At the PBE0-D3(BJ) on r2SCAN+rVV10 geometries level, the reaction Si-H + NH3 → Si-NH2 + H2 of one molecule with one Si-H bond in hydrogenated amorphous SiCN with 39 atomic percent hydrogen (simulated as Si<sub>36</sub>N<sub>22</sub>C<sub>28</sub>H<sub>54</sub>) (one representative bond, length 1.49 Å, reacting Si center with 1 H and 3 C neighbors, departing H with 1 Si) (remark: the glass is a bond-switching model) shows a calculated HOMO–LUMO gap at Γ of the initial molecule-free cell of 5.46 eV, a calculated Γ-point band gap of the supercell in the pre-reaction complex of 5.45 eV, a calculated supercell bandgap at the Γ point in the transition state of 5.21 eV and a calculated Γ-point band gap of the product supercell of 5.47 eV.